DFT (r2SCAN) predicts that SrNb$_{2}$O$_{6}$ (P2$_{1}$/c) has a crystallographic density D$_{x}$ of 5.14 g/cm3, an energy relative to competing phases of -32 meV per atom and an energy of cohesion of 6.65 eV per atom. When SrNb2O6 (P21/c) is measured, the density is 5.11 g/cm³ (monoclinic, 298 K).

DFT-PBEsol gives AuPbBi (F-43m) a crystallographic density D$_{x}$ of 12.21 g/cm3 and a N(E$_{F}$) of 0.37 per eV per atom.

r²SCAN+rVV10 gives In$_{3}$SbTe$_{2}$ (Immm) a ΔH$_{f}$ of -0.32 eV per atom.

hybrid DFT (HSE06) predicts that Ba$_{3}$PbCl$_{8}$ (I4/mmm) has a calculated band gap E$_{g}$ of 5.49 eV.

r²SCAN+rVV10 predicts that KBa4Nb3S12 (P21) has a crystallographic density D$_{x}$ of 3.30 g/cm3 and an energy of cohesion of 5.04 eV per atom.

hybrid DFT (HSE06) predicts that SbOBr (Pnma) has a calculated band gap E$_{g}$ of 3.50 eV.

DFT (r2SCAN) predicts that ScMo2C3 (P63/mmc) has a crystallographic density D$_{x}$ of 6.99 g/cm3, an energy of cohesion of 6.71 eV per atom and a N(E$_{F}$) of 0.402 per eV per atom.

rev-vdW-DF2 gives Te$_{2}$Se (C2) a crystallographic density D$_{x}$ of 6.14 g/cm3.

hybrid DFT (HSE06) predicts that CdZnGe$_{2}$O$_{6}$ (P-3) has a volume of 10.7 Å³/atom.

r²SCAN with independent particles and HSE06's gap, at long wavelengths gives GaRhO3 (R-3) (gap: HSE06, wavelength: 589, thickness: 500) a static refractive index in the independent-particle approximation of 2.38 and a zero-frequency birefringence at the independent-particle level of 0.051.

r²SCAN+rVV10, averaged at 300 K predicts that LuCrSe3 (R3c) has an average hole effective mass of 0.53 m_0.

r²SCAN+rVV10 predicts that K2FeGaTe4 (I-42m) has a ΔH$_{f}$ of -0.67 eV per atom.

DFT (r2SCAN) predicts that CaPdIn$_{4}$ (Cmcm) has an integrated solar absorptance A$_{sol}$ of an optically flat surface of 29 %, a plasmonic figure of merit −ε′/ε″ at 633 nm of 0.67, an optical reflectance for 633 nm light of 71 %, a luminous transmittance in daylight (10 nm film) of 21 % and a 633 nm reflectivity contrast between light polarizations of 4 points.

DFT (r2SCAN) predicts that CaBe2Ge2-type YIr$_{2}$Si$_{2}$ has a r2SCAN logarithmically averaged phonon energy ħω_log of 13.3 meV, a λ$_{L}$ (clean limit) of 60 nm, an intrinsic coherence length ξ$_{0}$ from r²SCAN of 229 nm, a relative spread of the superconducting gap Δ$_{k}$ across the Fermi surface in r2SCAN of 42 % and a r2SCAN product λ⟨ω²⟩ of EPC constant and mean square phonon frequency of 254 meV².

r²SCANh gives KNa(IO$_{3}$)$_{2}$ (R3) a net spin moment of 0.00 μ_B/atom.

r²SCAN, of the electrons alone gives CuPSe (Cmc2$_{1}$) an index of refraction of 3.645 and an optical birefringence of 0.411.

DFT (r2SCAN) gives NaBr (P6$_{3}$/mmc) a ΔH$_{f}$ of -1.75 eV per atom. When NaBr (cubic, Fm-3m) is measured, the formation enthalpy is -361 kJ/mol (298 K).

DFT (r2SCAN) gives Ca$_{3}$Ir$_{4}$Ga$_{4}$ (I-43m) a net spin moment of 0.00 μ_B/atom.

hybrid DFT (HSE06) gives Na$_{2}$GeSeCl$_{2}$ (Pmn2$_{1}$) a calculated band gap E$_{g}$ of 1.18 eV.

PBEsol, Reuss's bound at 300 K predicts that Pd$_{3}$Ga$_{7}$ (Im-3m) has a PBEsol-calculated K$_{Reuss}$ at room temperature of 104.1 GPa.

r²SCAN+rVV10 gives GaBF$_{4}$ (I-42m) a volume of 14.8 Å³/atom.

DFT (r2SCAN) gives CaCd$_{2}$In (Fm-3m) a net spin moment of 0.00 μ_B/atom.

optB86b-vdW gives NbO$_{2}$Cl (Ama2) a volume of 16.1 Å³/atom.

DFT-PBEsol gives trigonal PbAu$_{3}$AcRa (P3m1) a crystallographic density D$_{x}$ of 11.98 g/cm3 and a N(E$_{F}$) of 0.43 per eV per atom.